First-principles data

Calculations on the reaction [C2H3O2]* + HfCl4 → Cl* + [C2H3O2]HfCl3* at a full inhibitor layer of acetic acid (bound by AcOH + OH* → C2H3O2* + H2O; 4.1 per nm²) on amorphous MoO3 slab with a surface OH density of 4.1 per nm², modeling the native oxide on molybdenum (lateral cell area: 1.46 nm²) with optB88-vdW//r2SCAN+rVV10 (remark: not checked against measurements; a surface atom is drawn up, over an unknown barrier; in the adsorbed product the ligand only bridges to the surface; one patch of a glass that a learned potential made; other bonds change too; the reference layer relaxed to a lower form) yield a ΔEr for forming the adsorbed products from the non-interacting reactants of -1.08 eV.
With rev-vdW-DF2, we obtain for RuO(EtCp) adsorbed on Ru(10-15) a minimum Ru-Ru bond length between adsorbate and surface of 2.50 Å, a d_min(H–Ru), adsorbate H to surface Ru of 1.90 Å, a d_min(C–Ru), adsorbate C to surface Ru of 2.16 Å, a d_min(O–Ru), adsorbate O to surface Ru of 2.05 Å, a longest intra-adsorbate C-C bond length of 1.52 Å and a longest C-H bond length in the adsorbate of 1.17 Å.
With r2SCAN-D4/SMD//B3LYP-D4 with 12 explicit outer waters, we obtain for the aqueous half-reaction [Ru(NH3)(H2O)5]³⁺ + e⁻ ⇌ [Ru(NH3)(H2O)5]²⁺ (remark: the method's mean absolute error on like measurements is 0.30 V) a standard electrode potential vs SHE of -0.25 V.
Calculations on a freestanding (100) film of cubic-phase CeO2 (fluorite, space group Fm-3m) with a thickness of 6 cation layers (with 4 adsorbed H2O per face in a 29 Å² surface unit cell) with r2SCAN+rVV10 (remark: not checked against measurements; some molecules are loosely bound and turn easily; sensitive to the arrangement of H; the k-mesh can miss a band edge) yield an ionisation energy I (mean of top and bottom faces) of 7.33 eV, an electron affinity referenced to the mean vacuum level of the two surfaces of 5.10 eV and a calculated bandgap (counting any surface states) of 2.23 eV.
With r2SCAN-D4//ωB97X-D3(BJ), we obtain for the gas-phase dissociation Ni(CO)2(PMe3) → Ni(CO)(PMe3) + CO (remark: not checked against measurements) a BDE at 0 K of 1.92 eV.
Calculations on an O atom (bonded to 3 In and 1 Zn at 1.99 to 2.37 Å) in a-InGaZnO4 cooled at a rate of 270 × 10¹² K/s (pristine, quenched model 3) with HSE06 on r2SCAN geometries (remark: such values missed their lab check; a learned potential made the glass) yield a ¹⁷O NMR quadrupolar coupling parameter C_Q of -2.63 MHz.
With ωB97M-V//r2SCAN+rVV10, we obtain for CO on Cl-terminated Si0.5Ge0.5(100)-(2×1), with one Cl per dimer atom (adsorbed as the whole molecule, 0.82 per square nanometre) (remark: not checked against measurements; one random arrangement of the alloy) an adsorption energy E_ads (negative = exothermic) of -0.11 eV.
With PBEsol on rescaled r2SCAN geometries, we obtain for a pair of carbon and nitrogen interstitials in copper (Cu) in Fm-3m (108-site supercell, C–N distance 4.38 Å, no shared host neighbors, C coordinated by 6 Cu and N by 6 Cu) (remark: not checked against measurements; may not be converged with the k-mesh) an E_bind (> 0 attractive, < 0 repulsive) of 0.009 eV.
With rev-vdW-DF2 with spin-orbit coupling, we obtain for a parallel bilayer of WSe2 in AbA BcB stacking (sites lettered from the bottom, anions in capitals) (remark: not checked against measurements) a valence-band splitting Δv(K) between the two highest bands of 62 meV and a V_top − V_bottom (mean electrostatic potential at each layer's atoms) of -50.7 mV.
Calculations on the substitutional Cu-In pair (both on Ag sites) in silver (Ag) in Fm-3m (supercell size: 108 sites) with r²SCAN yield a d(Cu–In) in the lowest-energy structure found of 2.87 Å.
With r2SCAN on r2SCAN+rVV10 geometries, we obtain for an O atom (in C6H15O3Si; bonded to C and Si) of reacted Si(OEt)4 (split into C6H15O3Si (on Al and Ru) and C2H5O (on Al and Ru)) on RuAl(110) (clean surface) (adsorbed at an areal density of 1.00/nm²) (remark: other products may be lower) a ground-state Bader charge of O of -1.38 e.
With r2SCAN+rVV10, we obtain for a N substitutional on S in 2H-tungsten disulfide a Bader charge of the N atom in charge state 0 of -1.25 e and a Bader charge of the N atom in charge state -1 of -1.29 e.
Calculations on interstitial As in 3C-SiC in F-43m with DD-RSH-CAM (remark: the guest may have taken a host atom's site) yield a nearest-neighbour As–C distance, charge state +5 of 1.90 Å, a nearest-neighbour As–Si distance, charge state +2 of 2.20 Å, a nearest-neighbour As–Si distance, charge state +1 of 2.21 Å and a nearest-neighbour As–Si distance, charge state 0 of 2.20 Å.
With PBE0-D3(BJ)/SMD//B3LYP-D4 with no outer waters, we obtain for the ligand-exchange equilibrium [Cd(H2O)7]²⁺ + C3H4N2 ⇌ [Cd(C3H4N2)(H2O)5]²⁺ + 2 H2O in water (ligand, in any protonation state: pyrazole) (remark: the same calculation in ωB97M-V/SMD missed its lab check; the method's mean absolute error on like measurements is 8.8 log units) a log₁₀ K_bind (25 °C) of 3.8.
Calculations on the etch step (*Si)2(*SiCl)SiCl + CF2(g) → (*Si)2SiCl-CF2-*SiCl (CF2 inserting into the Si-Si dimer bond) on Si(100)-(2×1):Cl with one Cl per dimer atom (periodic slab with a lateral area of 1.18 nm²) with RPBE//r2SCAN+rVV10 (remark: not checked against measurements) yield a binding energy of the reactant to the surface (negative if bound) of 0.08 eV and an E_rxn (product minus isolated reactants) of -1.04 eV.
Calculations on a surface Ti atom (bonded to 8 Si, and to Cl of the adsorbate; 0.1 Å above the adsorbate-free surface's top heavy atom) beside reacted Si2Cl6 (split into Cl2Si2 (on Si and Ti), 3 × Cl (on Ti) and Cl (on Si and Ti)) on clean C54-TiSi2(001) (adsorbed at an areal density of 0.64/nm²) with PBEsol ΔSCF on r2SCAN+rVV10 geometries (remark: its lab check passed, but had no case like this; the thin slab distorts; the surface is metastable, as it has a lower form; other products may be lower) yield an EB(Ti 2p3/2) − EB(substrate Ti 2p3/2) of 0.77 eV.